Compound & Case & Functional & Remark & Result \\
\hline
amorphous gallium zinc oxide with an atomic Ga:Zn ratio of 1:5 & O atom (bonded to 1 Ga and 3 Zn; 3.65 Å from the defect) at interstitial H (charge +1; as a hydroxyl; nearest metals Zn at 2.5 Å, Zn at 2.6 Å, Zn at 2.6 Å, Zn at 2.7 Å and Zn at 2.7 Å) & HSE06 on r2SCAN geometries & such values missed their lab check; a learned potential made the glass; includes a lasting rearrangement of the glass & C_Q (e²qQ/h) of ¹⁷O 3.20 MHz \\
amorphous indium gallium zinc oxide with an atomic ratio of In:Ga:Zn = 2:1:2 & O atom (bonded to 1 In and 2 Zn; 3.91 Å from the defect) at an O vacancy holding one H (charge -1; as H on metal; the missing O was bonded to 1 In, 1 Ga and 1 Zn; nearest metals Ga at 1.5 Å, Zn at 1.9 Å, In at 2.0 Å, Zn at 3.4 Å and Zn at 3.7 Å) & HSE06 on r2SCAN geometries & such values missed their lab check; a learned potential made the glass; it may ionize in a larger cell; metals trap two of the electrons, and in HSE06 such forms are almost never as stable as charge +1 & C_Q (e²qQ/h) of ¹⁷O 4.06 MHz \\
amorphous gallium zinc oxide with an atomic Ga:Zn ratio of 1:2 & O atom (bonded to 1 Ga and 3 Zn; 2.87 Å from the defect) at an O vacancy holding one H (charge +1; as H on metal; the missing O was bonded to 1 Ga and 2 Zn; nearest metals Ga at 1.7 Å, Zn at 2.0 Å, Zn at 2.1 Å, Ga at 3.0 Å and Zn at 3.4 Å) & DFT-r2SCAN & such values missed their lab check; a learned potential made the glass & C_Q (e²qQ/h) of ¹⁷O -2.60 MHz; asymmetry parameter η of the electric field gradient tensor 0.30 \\
amorphous Ga-Zn oxide (Ga:Zn = 2:1) & O atom (bonded to 1 Ga and 2 Zn; to 2 Ga and 2 Zn without the defect; 2.13 Å from the defect) at an O vacancy (charge 0; the missing O was bonded to 2 Ga and 2 Zn; nearest metals Zn at 2.1 Å, Ga at 2.2 Å, Ga at 2.2 Å, Zn at 2.3 Å and Ga at 3.5 Å) & LAK on r2SCAN geometries & such values missed their lab check; a learned potential made the glass; the sign means little, as η is near 1 & C_Q (e²qQ/h) of ¹⁷O 4.45 MHz \\